{"compound": "Rh3FeHf4", "space_group": "P4/mmm", "method": "DFT-r2SCAN", "atomic volume [Å^3/atom]": 16.9}
{"compound": "Ga2RhMn", "space_group": "P4/mmm", "method": "DFT-r2SCAN", "atomic volume [Å^3/atom]": 13.9}
{"compound": "NiBiCa2O6", "space_group": "P2_1/m", "method": "r²SCAN+U", "atomic volume [Å^3/atom]": 12.2}
{"compound": "SrCu2S2", "space_group": "Pnma", "method": "DFT-r2SCAN", "atomic volume [Å^3/atom]": 18.0}
{"compound": "Zn2PdZr3", "space_group": "P4/mmm", "method": "DFT-r2SCAN", "atomic volume [Å^3/atom]": 18.4}
{"compound": "CrCdCsCl6", "space_group": "P312", "method": "r²SCAN+U+rVV10", "atomic volume [Å^3/atom]": 31.1}
{"compound": "C13H11AgClN3", "space_group": "P-1", "method": "r²SCAN+rVV10", "atomic volume [Å^3/atom]": 10.3}
{"compound": "SnZr6O2F22", "space_group": "P6_3mc", "method": "DFT-r2SCAN", "atomic volume [Å^3/atom]": 11.9}
{"compound": "GaInAg2", "space_group": "R-3m", "method": "DFT-r2SCAN", "atomic volume [Å^3/atom]": 18.9}
{"compound": "ReTlNa2Cl8", "space_group": "P2/m", "method": "r²SCAN+rVV10", "atomic volume [Å^3/atom]": 25.7}
{"compound": "Pd12La4Si", "space_group": "Im-3m", "method": "DFT-r2SCAN", "atomic volume [Å^3/atom]": 18.5}
{"compound": "C18H16BrNO2", "space_group": "P-1", "method": "r²SCAN+rVV10", "atomic volume [Å^3/atom]": 9.7}
{"compound": "Au8Ag3Sr", "space_group": "R3m", "method": "DFT-r2SCAN", "atomic volume [Å^3/atom]": 19.9}
{"compound": "CaSrSiS4", "space_group": "Ama2", "method": "DFT-r2SCAN", "atomic volume [Å^3/atom]": 24.4}
{"compound": "GaAuTi6", "space_group": "Pm-3", "method": "DFT-r2SCAN", "atomic volume [Å^3/atom]": 16.3}
{"compound": "FeTiAs", "space_group": "P4/nmm", "method": "DFT-r2SCAN", "atomic volume [Å^3/atom]": 14.3}
{"compound": "Al4CoEu2Ge2", "space_group": "I4/mmm", "method": "DFT-r2SCAN", "atomic volume [Å^3/atom]": 19.4}
{"compound": "TlCuOsO5", "space_group": "C2/c", "method": "r²SCAN+U", "atomic volume [Å^3/atom]": 13.7}
{"compound": "SnPdCoTi", "space_group": "F-43m", "method": "DFT-r2SCAN", "atomic volume [Å^3/atom]": 15.5}
{"compound": "Fr5Br2Cl3", "space_group": "C2/m", "method": "r²SCAN+rVV10", "atomic volume [Å^3/atom]": 46.4}
{"compound": "RuCoNbSc", "space_group": "F-43m", "method": "DFT-r2SCAN", "atomic volume [Å^3/atom]": 15.5}
{"compound": "CoNiCaF6", "space_group": "P4_2nm", "method": "r²SCAN+U", "atomic volume [Å^3/atom]": 12.8}
{"compound": "RbLuMnTe3", "space_group": "Cmcm", "method": "r²SCAN+rVV10", "atomic volume [Å^3/atom]": 33.3}
{"compound": "Zn5Mn", "space_group": "Amm2", "method": "DFT-r2SCAN", "atomic volume [Å^3/atom]": 14.1}